WC gives the (010) surface of MgCdZn3Te5 (Cm) (6.6 Å film) an ionization energy of 5.37 eV. PBEsol+D3(BJ) predicts that the (11-20) facet of ordered In0.75Ga0.25P0.25As0.75 (P3m1) (10.5 Å thick) has an ionization energy of 5.03 eV. r²SCAN+D3(BJ) gives a freestanding sheet of ThOHCl (R-3m) (3L) an ionization energy of 8.03 eV. r2SCAN meta-GGA gives the (100) facet of ordered Mg0.5Zn0.5O (P4/nmm) (7.5 Å thick) an ionization energy of 4.61 eV. HSE06 hybrid DFT predicts that the (110) facet of Ca2V2O7 (calcium pyrovanadate) (C2/m) (16.7 Å thick) has an ionization energy of 7.83 eV. BLYP predicts that the (010) surface of ZrVS4 (Pc) (6.0 Å film) has an ionization energy of 5.44 eV. GAM predicts that a sheet of Sc2CF2 has an ionization energy of 4.86 eV. HSE06 hybrid DFT predicts that the (100) facet of KHSe3 (P-1) (12.6 Å thick) has an ionization energy of 5.26 eV. GGA-PBEsol gives a substitutional Sb impurity at the S site (site 1 of 2) in a sheet of ZrS2Br2 (25% Sb substitution) (remark: doubtful) an ionization energy of 5.36 eV. HSE06 hybrid DFT predicts that the (11-20) facet of Na-Li-Ca-Bi compound Na2Li2CaBi2 (R-3m) (4.9 Å thick) has an ionization energy of 3.43 eV. vdW-DF-cx predicts that a freestanding sheet of palladium sulfide (Pd2S3) (Pmmn) (2L) has an ionization energy of 4.78 eV. HISS+SOC gives the (11-20) surface of Cd4ZnS4Te (R3m) (8.3 Å film) an ionization energy of 6.22 eV.